Computed values

MnCl2(10-14), reaction Mn(CNCH3)* + CNCH3(g) → Mn(CNCH3)2* at a top Mn atom (originally bonded to 5 Cl), 1.58 nm² cell
functional: rev-vdW-DF2//r²SCAN+rVV10
remark: not checked against measurements; a state may be metastable
reaction energy for uptake of the ligand: -0.59 eV

($\bar{1}$11) face of β-ZrF$_{4}$, reaction Zr(Me2amd)* + F* + H(Me2amd)(g) → Zr(Me2amd)2* + HF(g) (Me2amd = N,N'-dimethylacetamidinate) at a top Zr atom (originally bonded to 6 F), 1.80 nm² cell
functional: r²SCAN+rVV10
remark: not checked against measurements
reaction energy for uptake of the ligand: 1.09 eV